Calculated properties

unmodified AlN (10-10) surface, ordered monolayer of the thiol C6H6S (R-SH → RS* + H*, R = phenyl, H* on a surface anion), 3.24 molecules per nm², 1 per cell
functional: optB88-vdW on rev-vdW-DF2 geometries
remark: not checked against measurements
ΔE<sub>rxn</sub> per molecule (vs uncoated surface + gas, negative if favourable): -3.51 eV

t-ZrO<sub>2</sub> (101) slab in vacuum (P42/nmc, 6 cation layers), indexed on a 3.6 × 3.6 × 5.2 Å cell, with 2 H2O taken up on each face, doped with 1 Ge for Zr per 45 Å² cell, dopants in the second cation layer
functional: LDA on r2SCAN+rVV10 geometries
remark: the same calculation in r2SCAN+rVV10 missed its lab check
energy change on moving Ge from the film's middle to the site, negative if favorable: -0.693 eV per Ge

In-Ga-Zn oxide (amorphous, 10:1:1 metal atomic ratio), O atom (bonded to 4 In; 2.99 Å from the defect) at an O vacancy holding one H (charge +1; as H on metal; the missing O was bonded to 4 In; nearest metals In at 2.1 Å, In at 2.1 Å, In at 2.5 Å, In at 2.9 Å and Zn at 3.7 Å)
functional: r2SCAN
remark: not checked against measurements; a learned potential made the glass; without the cell's charged background, about 0.2 eV higher per unit of positive charge; with the core hole its sign may differ
initial-state O 1s core-level binding energy shift relative to the O average in the defect-free film: 0.26 eV
O 1s BE shift (initial state only, same atom, defective minus pristine): 0.21 eV

monoclinic HfO<sub>2</sub> in P2<sub>1</sub>/c, N<sub>O</sub>-N<sub>O</sub>, in its lowest form at each charge
functional: DD-r2SCAN
remark: not checked against measurements
defect relaxation volume in charge state +4 at E<sub>F</sub> = E<sub>VBM</sub>: 6.3 Å3
relaxation volume in charge state +4 with the Fermi level at the conduction band minimum: 11.3 Å3
gradient of formation energy against tensile biaxial strain, (001) plane, charge +4, p-type limit (E<sub>F</sub> at VBM): -96 meV/%
slope of defect formation energy vs. tensile strain, uniaxial stress along [100], charge +4, Fermi level at the valence band edge: 75 meV/%